DFT results

formula, theory, index of interface behavior S
Al on 1-plane ZnS on Si(110), PBEsol line-up and work functions (HSE06 valence edge cancels), 0.16
contact with 2 atomic layers of MgS sandwiched between Ti and GaP(110), PBEsol line-up and work functions (HSE06 valence edge cancels), 0.27
Au on 1-plane MgS on InP(110), PBEsol line-up and work functions (HSE06 valence edge cancels), 0.49